Calculated properties

Nb5MoCo4 (space group P4/mmm), -0.5% biaxial strain in the (001) plane by LDA → electronic density of states near the Fermi level (within about 0.2 eV) 1.143 states/eV per atom
PbCuLa (space group P6_3mc) by HSE06 → V/N 25.6 Å^3/atom
YS2 (space group C2/m) by HSE06 → θD^el 349.4 K
Cu2Ag2Pd3 (space group C2/m) by HSE06 → theoretical band-gap energy 0.00 eV
Pt6Co5Mo (space group Immm), external pressure of 6 GPa by SevenNet-l3i5 (machine-learned potential) → V/N 13.5 Å^3/atom
In2Ir2Rh4BC (space group I4/mmm) by PET-OMat-S (machine-learned potential) → elastic stiffness constant C44 78.88 GPa, isotropic Poisson ratio (VRH) 0.319, longitudinal wave speed cL in a polycrystal 5.158 km s⁻¹, speed of sound (shear waves, polycrystal) 2.657 km s⁻¹, θD^el 365.9 K
Hg3Zn2STe4 (space group R3m) by PBEsol → V/N 30.0 Å^3/atom
LiAlSiGeO6 (space group P2), +0.5% biaxial strain in the (010) plane by PBEsol+D3 → theoretical band-gap energy 4.36 eV